Calculated properties

Formula & Space group & Theory & Density [g cm⁻³] & ΔE vs. competing phases [meV/atom] & Cohesive energy of the solid [eV per atom] \\
\hline
B$_2$AsP & I-42d & r²SCAN+rVV10 & 4.21 & 9 & 5.11 \\